Calculations on ordered Cd0.4Zn0.6S0.4Se0.6 (No. 44) with DFT (PBEsol) yield a volume of 23 Å³ per atom.

Calculations on Zr3HfN2 (Amm2) with DFT (r2SCAN) yield a density of 8.335 g/cm³, a mean distance to the nearest neighbour of 2.249 Å, a lattice constant a of 3.290 Å, a lattice constant b of 7.661 Å, a lattice constant c of 7.592 Å and a mean distance from the Hf site to its 3 nearest neighbours of 2.232 Å.

With DFT (r2SCAN), we obtain for alpha-tin(II) sulfide (No. 62) (+1% uniaxial strain along [001]) a longest distance from S to its first shell of neighbours of 2.638 Å and a mean transverse strain of -0.312 %.

With PET-MAD-S 1.6 (machine-learned potential), we obtain for ordered In0.25Ga0.75P0.25Sb0.5As0.25 (No. 25) a bulk modulus of 55 GPa.